First-principles data

We ran PET-OMat-S (machine-learned potential) on CaCdO2 (P4/mmm) and found that its softest optical mode frequency at q = 0 (negative if unstable) is 123.6 cm-1.
When Li₃VS₂Se₂ (No. 35) is calculated with vdW-DF2, the electron band mass is 2.29 m_0.
We ran CAM-B3LYP+SOC on PtN₂O₂ (No. 166) (under 3 GPa pressure) and found that its calculated minimum vertical band gap is 7.418 eV.
When VWSe2Te2 (P3m1) is calculated with rVV10, the volume per atom is 23.8 A^3/atom.
We ran BEEF-vdW on Mg₂LiAg (No. 225) and found that its formation energy per atom is -0.19 eV/atom.
We ran hybrid DFT (HSE06) on La₂Au₂Zn₄InGa (No. 21) and found that its formation energy per atom is -0.52 eV/atom.
We ran DFT (r2SCAN) on ZrNb₂Al (No. 123) (remark: doubtful) and found that its Fermi-surface average of v_F is 3.546 10⁵ m/s.
When Ti₅Ta (No. 65) is calculated with EAM (force field), the Hill shear modulus is 33.61 GPa, the polycrystalline Young's modulus (Hill) is 92.40 GPa, the Poisson's ratio from the Hill-averaged bulk and shear moduli is 0.375, the polycrystalline longitudinal elastic wave velocity v_l is 5.073 km s⁻¹, the v_t (polycrystal) is 2.271 km s⁻¹ and the Debye temperature (elastic) is 291.8 K.
We ran DFT (r2SCAN) on Mg₂ZnCdPt₂O₈ (No. 44) and found that its softest optical mode frequency at q = 0 (negative if unstable) is 113.8 cm-1.
We ran MACE-MPA-0 (machine-learned potential) on CaRu₂S₄O₂ (No. 5) (remark: doubtful: the cell and its end members may not have kept one structure) and found that its E_mix (ref. CaRu₂O₆ and CaRu₂S₆, both P-31m) is 69.43 meV per atom.
We ran LAK on MoIrNiZn (I-4m2) and found that its N(E) within ~0.2 eV of E_F is 0.710 states/eV per atom and its Fermi-surface average of v_F is 2.825 10⁵ m/s.
When PdAlTe₄ (No. 12) is calculated with hybrid DFT (HSE06), the volume per atom is 25.8 A^3/atom.
When Heusler TiNi₂Al is calculated with DFT (LDA), the N(E) within ~0.2 eV of E_F is 0.846 states/eV per atom and the Fermi-surface average of v_F is 2.883 10⁵ m/s.
When HgZnSn₂Sb₄ (No. 82) is calculated with PET-OMAD-S (machine-learned potential), the formation energy per atom is 0.02 eV/atom.
We ran DFT (r2SCAN) on Ti₂Sn₂TeS₃Se₄ (No. 1) and found that its volume per atom is 30.3 A^3/atom.
When ZnLa₃O (No. 221) (in the MgLa₃O lattice) is calculated with SG4 (remark: doubtful), the N(E) within ~0.2 eV of E_F is 0.678 states/eV per atom.